Computed values

ordered Ta₀.₆Nb₀.₄C in Immm by PET-OMat-S (machine-learned potential) -> E_f -0.59 eV/atom
CdHg₄Se₆Zn in Cm by MACE-MPA-0 (machine-learned potential) -> E_f -0.36 eV/atom
BiSbSe2I2 in Pmc21, sheet, 1 layer by PBE+D3(BJ) -> E_f -0.41 eV/atom
AlGaIrRu in P4mm by PBEsol -> E_f -0.61 eV/atom
HfTiS2Se2 in Pm, sheet, 1 layer by r²SCAN+rVV10 (remark: doubtful: it includes the strain energy of another functional's geometry) -> E_f -1.49 eV/atom
SnBiSbTe4 in R3m by optB88-vdW (remark: doubtful: it includes the strain energy of another functional's geometry) -> E_f -0.22 eV/atom
Ge₂Th in Cmcm by PBEsol -> E_f -0.65 eV/atom
CaCd₂P₂ in P3̄m1 by PBEsol+D3(BJ) (remark: doubtful: it includes the strain energy of another functional's geometry) -> E_f -0.57 eV/atom
FeNi2B3 in C2/m by r2SCAN (remark: doubtful: it includes the strain energy of another functional's geometry) -> E_f -0.23 eV/atom
TiTaSi4 in F222 by PET-OMat-S (machine-learned potential) -> E_f -0.52 eV/atom
Ba2CaB2O6 in C2/m by AM05 (remark: doubtful: it includes the strain energy of another functional's geometry) -> E_f -2.96 eV/atom
ordered Hf₀.₅Zr₀.₅SeTe in Pm, 2D form, 1 ML by rev-vdW-DF2 (remark: doubtful: it includes the strain energy of another functional's geometry) -> E_f -1.02 eV/atom
BiS₃Sb in Pnma by PBE+D3(BJ) -> E_f -0.44 eV/atom
TiBr3 in R-3, sheet, 1 layer by PBE+D3(BJ) -> E_f -1.38 eV/atom
CaCu₂O₂ in I4₁/amd by PBE -> E_f -1.40 eV/atom
CNTi₃V in Imm2 by PET-OMAD-S (machine-learned potential) -> E_f -1.01 eV/atom
AsO₈SbTa₂ in P1 by PBEsol -> E_f -2.22 eV/atom
CoFe₃ in Pmma by PBEsol -> E_f -0.02 eV/atom
CaCrO₄ in I4₁/amd by PBE -> E_f -2.41 eV/atom; vs measured: formation enthalpy = -1379.1 kJ/mol (single crystal, 298 K)
theta-Al₂O₃ by PBE+D3 (remark: doubtful: it includes the strain energy of another functional's geometry) -> E_f -3.08 eV/atom; vs measured: Al2O3 (rhombohedral, R-3c): formation enthalpy = -1675.7 kJ/mol (298 K)
ordered Cs₀.₂₅K₀.₇₅NaSe in P4̄3m by RPBE (remark: doubtful: it includes the strain energy of another functional's geometry) -> E_f -0.95 eV/atom
AgCl₂Li in Pmmn by PBE -> E_f -1.17 eV/atom
GeSb2SeTe3 in R3m, sheet, 1 layer by PET-OMat-S (machine-learned potential) (remark: doubtful: it includes the strain energy of another functional's geometry) -> E_f -0.11 eV/atom
Ti2HfVGe4Si4 in C222 by r2SCAN -> E_f -0.37 eV/atom